a-GaZnO (Ga:Zn = 2:1), O atom (bonded to 2 Ga and 1 Zn; 3.57 Å from the defect) at interstitial H (charge -1; as a hydroxyl; nearest metals Ga at 2.5 Å, Ga at 2.5 Å, Ga at 2.6 Å, Ga at 3.0 Å and Ga at 3.1 Å)
functional: LAK on r2SCAN geometries
remark: such values missed their lab check; a learned potential made the glass; metals trap two of the electrons; includes a lasting rearrangement of the glass
¹⁷O QCC (C_Q): 5.07 MHz

amorphous indium gallium zinc oxide with an atomic ratio of In:Ga:Zn = 5:1:3, O atom (bonded to 2 In and 1 Zn; 3.55 Å from the defect) at interstitial H (charge -1; as a hydroxyl; nearest metals Zn at 2.6 Å, Zn at 2.6 Å, In at 2.6 Å, In at 2.6 Å and Ga at 2.7 Å)
functional: r2SCAN meta-GGA
remark: such values missed their lab check; a learned potential made the glass; metals trap two of the electrons, and in HSE06 such forms are almost never as stable as charge +1; includes a lasting rearrangement of the glass
¹⁷O QCC (C_Q): 5.49 MHz
EFG asymmetry parameter η: 0.39

a-InZnO (In:Zn = 2:1), O atom (bonded to 3 In; 3.72 Å from the defect) at two interstitial H from a split H2 (charge 0; as one H on metal and a hydroxyl; the metals nearest to either H are Zn at 1.6 Å, Zn at 2.4 Å, In at 2.5 Å, Zn at 2.6 Å and In at 2.7 Å)
functional: LAK on r2SCAN geometries
remark: such values missed their lab check; a learned potential made the glass
¹⁷O QCC (C_Q): 5.09 MHz

a-GaZnO (Ga:Zn = 1:2), O atom (bonded to 1 Ga and 3 Zn; 3.66 Å from the defect) at an O vacancy with one H 3.9 Å away (charge -1; as H on metal; the missing O was bonded to 4 Zn; the metals nearest to the vacant site are Zn at 1.6 Å, Zn at 1.8 Å, Zn at 1.9 Å, Zn at 2.1 Å and Zn at 2.9 Å)
functional: LAK on r2SCAN geometries
remark: such values missed their lab check; a learned potential made the glass; it may ionize in a larger cell; metals trap two of the electrons, and in HSE06 such forms are almost never as stable as charge +1
¹⁷O QCC (C_Q): -3.71 MHz

amorphous In-Ga oxide (In:Ga = 1:1), O atom (bonded to 1 In and 2 Ga; 2.64 Å from the defect) at interstitial H (charge -1; as H on metal; nearest metals Ga at 1.8 Å, In at 1.9 Å, In at 3.0 Å, In at 3.6 Å and In at 3.7 Å)
functional: r2SCAN meta-GGA
remark: such values missed their lab check; a learned potential made the glass; usually not the lowest form at this charge; includes a lasting rearrangement of the glass
¹⁷O QCC (C_Q): 5.23 MHz
EFG asymmetry parameter η: 0.29

amorphous In2O3, O atom (of a hydroxyl; neighbours In at 2.20 Å (which has 5 O), In at 2.27 Å (4 O), In at 2.27 Å (6 O); H at 1.028 Å; 1.03 Å from the defect) at interstitial H (charge -1; as a hydroxyl; nearest metals In at 2.5 Å, In at 2.6 Å, In at 2.8 Å, In at 2.9 Å and In at 3.3 Å)
functional: LAK on r2SCAN geometries
remark: such values missed their lab check; a learned potential made the glass; it may ionize in a larger cell; metals trap two of the electrons, and in HSE06 such forms are almost never as stable as charge +1
¹⁷O QCC (C_Q): -4.08 MHz
EFG asymmetry parameter η: 0.73

amorphous indium gallium zinc oxide with an atomic ratio of In:Ga:Zn = 3:1:2, O atom (neighbours Ga at 1.90 Å (which has 4 O), Zn at 2.06 Å (4 O), In at 2.10 Å (6 O), In at 2.45 Å (6 O); 3.74 Å from the defect) at interstitial H (charge -1; as H on metal; nearest metals Zn at 1.7 Å, In at 1.8 Å, In at 2.8 Å, In at 2.8 Å and Ga at 3.4 Å)
functional: HSE06 on r2SCAN geometries
remark: such values missed their lab check; a learned potential made the glass; usually not the lowest form at this charge
¹⁷O QCC (C_Q): 3.34 MHz
EFG asymmetry parameter η: 0.42

amorphous In-Ga oxide (In:Ga = 1:5), O atom (bonded to 2 In and 2 Ga; to 1 In and 2 Ga without the defect; 3.03 Å from the defect) at interstitial H (charge -1; as H on metal; nearest metals Ga at 1.5 Å, In at 2.3 Å, Ga at 2.3 Å, Ga at 3.5 Å and Ga at 3.5 Å)
functional: LAK on r2SCAN geometries
remark: such values missed their lab check; a learned potential made the glass; usually not the lowest form at this charge; includes a lasting rearrangement of the glass
¹⁷O QCC (C_Q): -4.75 MHz

amorphous Ga-Zn oxide (Ga:Zn = 1:1), O atom (bonded to 1 Ga and 2 Zn; to 1 Ga and 3 Zn without the defect; 2.42 Å from the defect) at interstitial H (charge -1; as a hydroxyl; nearest metals Zn at 2.3 Å, Zn at 2.4 Å, Ga at 2.6 Å, Zn at 2.9 Å and Ga at 2.9 Å)
functional: LAK on r2SCAN geometries
remark: such values missed their lab check; a learned potential made the glass; metals trap two of the electrons; includes a lasting rearrangement of the glass
¹⁷O QCC (C_Q): 5.20 MHz

a-GaZnO (Ga:Zn = 5:1), O atom (bonded to 2 Ga and 1 Zn; to 3 Ga without the defect; 2.73 Å from the defect) at an O vacancy (charge +2; the missing O was bonded to 3 Ga; nearest metals Ga at 2.1 Å, Ga at 2.6 Å, Ga at 2.7 Å, Ga at 2.9 Å and Ga at 3.8 Å)
functional: r2SCAN meta-GGA
remark: such values missed their lab check; a learned potential made the glass; includes a lasting rearrangement of the glass
¹⁷O QCC (C_Q): -5.85 MHz
EFG asymmetry parameter η: 0.73

amorphous indium gallium zinc oxide with an atomic ratio of In:Ga:Zn = 4:1:1, O atom (bonded to 2 In and 1 Ga at 1.79 to 2.22 Å), defect-free quenched configuration #5
functional: LAK on r2SCAN geometries
remark: such values missed their lab check; a learned potential made the glass; the sign means little, as η is near 1
¹⁷O QCC (C_Q): -3.31 MHz

a-InGaO (In:Ga = 2:1), O atom (bonded to 2 In and 1 Ga; 2.74 Å from the defect) at an O vacancy (charge +2; the missing O was bonded to 2 In and 1 Ga; nearest metals In at 2.2 Å, In at 2.2 Å, Ga at 2.9 Å, In at 3.1 Å and Ga at 3.2 Å)
functional: HSE06 on r2SCAN geometries
remark: such values missed their lab check; a learned potential made the glass
¹⁷O QCC (C_Q): 5.45 MHz

a-InGaO (In:Ga = 1:2), O atom (bonded to 1 In and 3 Ga; 2.69 Å from the defect) at interstitial H (charge -1; as a hydroxyl; nearest metals Ga at 2.5 Å, Ga at 2.5 Å, Ga at 2.5 Å, Ga at 2.6 Å and In at 2.8 Å)
functional: LAK on r2SCAN geometries
remark: such values missed their lab check; a learned potential made the glass; metals trap two of the electrons, and in HSE06 such forms are almost never as stable as charge +1; includes a lasting rearrangement of the glass
¹⁷O QCC (C_Q): 1.98 MHz

amorphous In-Zn oxide (In:Zn = 1:1), O atom (bonded to 3 In and 1 Zn; 3.54 Å from the defect) at interstitial H (charge -1; as a hydroxyl; nearest metals Zn at 2.3 Å, Zn at 2.5 Å, In at 2.8 Å, Zn at 3.3 Å and In at 3.3 Å)
functional: HSE06 on r2SCAN geometries
remark: such values missed their lab check; a learned potential made the glass; it may ionize in a larger cell; metals trap two of the electrons, and in HSE06 such forms are almost never as stable as charge +1
¹⁷O QCC (C_Q): 1.40 MHz

amorphous In-Zn oxide (In:Zn = 1:2), O atom (bonded to 2 In and 2 Zn at 1.92 to 2.22 Å), defect-free, quenched sample 3
functional: LAK on r2SCAN geometries
remark: such values missed their lab check; a learned potential made the glass
¹⁷O QCC (C_Q): -1.43 MHz

amorphous In-Ga-Zn oxide (In:Ga:Zn = 2:1:2), O atom (bonded to 1 In, 2 Ga and 1 Zn; 2.92 Å from the defect) at an O vacancy holding one H (charge +1; as H on metal; the missing O was bonded to 1 In, 1 Ga and 1 Zn; nearest metals Ga at 1.7 Å, In at 2.3 Å, Zn at 2.4 Å, In at 3.3 Å and Zn at 3.3 Å)
functional: LAK on r2SCAN geometries
remark: such values missed their lab check; a learned potential made the glass
¹⁷O QCC (C_Q): 1.16 MHz

amorphous InGaZnO4 (cooled at 3 K/ps), O atom (bonded to 1 In, 1 Ga and 1 Zn; 2.60 Å from the defect) at an O vacancy holding two H (charge 0; as two H on metals; the missing O was bonded to 2 In and 2 Zn; nearest metals In at 2.0 Å, Zn at 2.0 Å, Zn at 2.2 Å, In at 2.7 Å and Ga at 3.3 Å)
functional: r2SCAN meta-GGA
remark: such values missed their lab check; a learned potential made the glass
¹⁷O QCC (C_Q): 4.64 MHz
EFG asymmetry parameter η: 0.80

amorphous indium gallium zinc oxide with an atomic ratio of In:Ga:Zn = 2:3:1, O atom (bonded to 2 In and 1 Ga; 3.32 Å from the defect) at an O vacancy holding two H (charge +2; as one H on metal and a hydroxyl; the missing O was bonded to 1 In and 2 Ga; nearest metals Ga at 1.8 Å, In at 2.2 Å, Ga at 2.5 Å, Ga at 3.4 Å and Ga at 3.8 Å)
functional: LAK on r2SCAN geometries
remark: such values missed their lab check; a learned potential made the glass; the sign means little, as η is near 1
¹⁷O QCC (C_Q): 3.31 MHz

amorphous indium gallium zinc oxide with an atomic ratio of In:Ga:Zn = 3:2:1, O atom (bonded to 2 In and 1 Ga; 3.40 Å from the defect) at interstitial H (charge -1; as a hydroxyl; nearest metals Ga at 2.3 Å, Ga at 2.6 Å, Zn at 2.6 Å, Ga at 2.7 Å and In at 2.9 Å)
functional: r2SCAN meta-GGA
remark: such values missed their lab check; a learned potential made the glass; it may ionize in a larger cell; metals trap two of the electrons, and in HSE06 such forms are almost never as stable as charge +1
¹⁷O QCC (C_Q): 3.79 MHz
EFG asymmetry parameter η: 0.46

amorphous In-Ga-Zn oxide (In:Ga:Zn = 1:3:6), O atom (neighbours Zn at 1.93 Å (which has 2 O), Zn at 1.95 Å (4 O), Zn at 1.98 Å (4 O), Zn at 2.04 Å (4 O); 2.88 Å from the defect) at an O vacancy holding one H (charge -1; as H on metal; the missing O was bonded to 1 Ga and 3 Zn; nearest metals Zn at 1.5 Å, Ga at 1.7 Å, Zn at 2.0 Å, Zn at 2.3 Å and Ga at 3.4 Å)
functional: HSE06 on r2SCAN geometries
remark: such values missed their lab check; a learned potential made the glass; metals trap two of the electrons, and in HSE06 such forms are almost never as stable as charge +1
¹⁷O QCC (C_Q): -2.67 MHz
EFG asymmetry parameter η: 0.61

amorphous In-Ga-Zn oxide (In:Ga:Zn = 1:2:1), O atom (bonded to 2 In and 2 Zn at 1.95 to 2.37 Å), defect-free, quenched sample 8
functional: r2SCAN with semicore states
remark: such values missed their lab check; a learned potential made the glass
¹⁷O QCC (C_Q): 4.10 MHz

a-InGaO (In:Ga = 3:1), O atom (bonded to 4 In; 3.74 Å from the defect) at an O vacancy with one H 2.6 Å away (charge -1; as H on metal; the missing O was bonded to 3 In; the metals nearest to the vacant site are In at 1.6 Å, In at 2.2 Å, In at 2.5 Å, In at 2.8 Å and Ga at 3.0 Å)
functional: LAK on r2SCAN geometries
remark: such values missed their lab check; a learned potential made the glass; it may ionize in a larger cell; metals trap two of the electrons, and in HSE06 such forms are almost never as stable as charge +1
¹⁷O QCC (C_Q): 2.23 MHz

amorphous In-Ga-Zn oxide (In:Ga:Zn = 1:4:1), O atom (bonded to 3 Ga and 1 Zn; 2.48 Å from the defect) at an O vacancy holding one H (charge +1; as H on metal; the missing O was bonded to 1 In, 1 Ga and 1 Zn; nearest metals Ga at 1.9 Å, In at 2.2 Å, Zn at 2.2 Å, Ga at 3.4 Å and Ga at 3.6 Å)
functional: HSE06 on r2SCAN geometries
remark: such values missed their lab check; a learned potential made the glass
¹⁷O QCC (C_Q): -2.14 MHz

a-InZnO (In:Zn = 5:1), O atom (bonded to 4 In at 2.09 to 2.38 Å), defect-free quenched configuration #5
functional: LAK on r2SCAN geometries
remark: such values missed their lab check; a learned potential made the glass
¹⁷O QCC (C_Q): 3.06 MHz